We ran r²SCAN on CaCd2 in P6/mmm and found that its electronic density of states near the Fermi level (within about 0.4 eV) is 0.531 states/eV per atom. When orthorhombic NbTaO₄ in Pmmm (-2.4% uniaxial strain along [010]) is calculated with PBEsol, the electronic density of states near the Fermi level (within about 0.4 eV) is 0.462 states/eV per atom and the uniaxial stress (tension positive) is -10.83 GPa. When cubic Fe₂CoO₄ in Fd3̄m (-3% biaxial strain in the (001) plane) is calculated with PBEsol, the electronic density of states near the Fermi level (within about 0.4 eV) is 0.807 states/eV per atom, the spin polarization near EF is -89.04 %, the maximum spin magnetic moment on a single atom is 2.133 μ_B, the elastic strain energy is 12.74 meV per atom and the mean in-plane stress σ∥ (positive = tensile) is -7.418 GPa. We ran PBE on NbTi3O8 in Immm (-1.5% biaxial strain in the (001) plane) (remark: doubtful: the average over energy may be far from the value at the Fermi level itself, and can even change the other way) and found that its electronic density of states near the Fermi level (within about 0.4 eV) is 0.340 states/eV per atom. When monoclinic TiZrSi₄ in C2/m (-0.5% biaxial strain in the (010) plane) is calculated with TPSS, the electronic density of states near the Fermi level (within about 0.4 eV) is 0.307 states/eV per atom. When cubic NiSe in Fm3̄m is calculated with LDA, the electronic density of states near the Fermi level (within about 0.4 eV) is 0.714 states/eV per atom, the isotropic shear modulus μ (Hill approximation) is 41.48 GPa, the VRH Young's modulus is 113.6 GPa, the single-crystal elastic constant C11 is 198.8 GPa, the single-crystal elastic constant C12 is 103.4 GPa and the single-crystal elastic constant C13 is 130.8 GPa. When orthorhombic W₃GeO₈ in Pmmm is calculated with LDA, the electronic density of states near the Fermi level (within about 0.4 eV) is 0.400 states/eV per atom. We ran WC on orthorhombic CoRuV₂Si₂ in Pmn2₁ (+3.6% shear strain between [010] and [001]) and found that its electronic density of states near the Fermi level (within about 0.4 eV) is 0.934 states/eV per atom, its elastic strain energy is 5.392 meV per atom and its shear component of the stress tensor is 3.822 GPa. We ran r²SCAN on TiMoN2 in Pmma and found that its electronic density of states near the Fermi level (within about 0.4 eV) is 0.340 states/eV per atom. We ran LDA on orthorhombic ZrHf₂C₃ in Cmcm (-1.6% biaxial strain in the (001) plane) and found that its electronic density of states near the Fermi level (within about 0.4 eV) is 0.143 states/eV per atom. We ran PBEsol on rhombohedral NiCoSi₄ in R3̄m and found that its electronic density of states near the Fermi level (within about 0.4 eV) is 0.219 states/eV per atom. We ran LAK on AlGaNSb in Pc (+1% uniaxial strain along [001]) and found that its electronic density of states near the Fermi level (within about 0.4 eV) is 0.066 states/eV per atom. When trigonal Ni₇Ge₂Si₂ in P3m1 is calculated with vdW-DF2, the electronic density of states near the Fermi level (within about 0.4 eV) is 0.486 states/eV per atom. When orthorhombic CuBS₂ in Amm2 is calculated with optB88-vdW, the electronic density of states near the Fermi level (within about 0.4 eV) is 0.150 states/eV per atom. When CdZnGe4O10 in Amm2 (on the lattice of CdZnSn4O10) is calculated with vdW-DF-cx, the electronic density of states near the Fermi level (within about 0.4 eV) is 0.308 states/eV per atom. We ran PBEsol on hexagonal Cd₆Au₄Rb in P6̄m2 and found that its electronic density of states near the Fermi level (within about 0.4 eV) is 0.357 states/eV per atom. We ran LDA on orthorhombic Ni₂PdMn in Pmmm and found that its electronic density of states near the Fermi level (within about 0.4 eV) is 1.142 states/eV per atom and its maximum spin magnetic moment on a single atom is 2.998 μ_B. We ran PBE+D3(BJ) on orthorhombic PdS₂ in Pbca and found that its electronic density of states near the Fermi level (within about 0.4 eV) is 0.197 states/eV per atom. We ran r²SCAN on tetragonal Al₁₀Ni₃Rh₂ in P4/mmm (+1.5% biaxial strain in the (001) plane) and found that its electronic density of states near the Fermi level (within about 0.4 eV) is 0.371 states/eV per atom. When trigonal Sn₃Si₃C₄Ge₂ in P3m1 (-4.5% uniaxial strain along [1-100]) is calculated with LDA, the electronic density of states near the Fermi level (within about 0.4 eV) is 0.150 states/eV per atom. We ran vdW-DF-C09 on monoclinic Zr₄Hf₄C₃N₅ in Cm (+3.6% shear strain between [100] and [010]) and found that its electronic density of states near the Fermi level (within about 0.4 eV) is 0.260 states/eV per atom, its elastic strain energy is 10.44 meV per atom and its shear component of the stress tensor is 7.708 GPa. When Pd5Hg in P3m1 (-1% biaxial strain in the (11-20) plane) is calculated with PBE (remark: doubtful), the electronic density of states near the Fermi level (within about 0.4 eV) is 1.218 states/eV per atom. When Cu2AsBr in P3m1 is calculated with PBE+D3(BJ), the electronic density of states near the Fermi level (within about 0.4 eV) is 0.413 states/eV per atom. When hexagonal Ti₃C₂Si in P6₃/mmc is calculated with PBE, the electronic density of states near the Fermi level (within about 0.4 eV) is 0.305 states/eV per atom.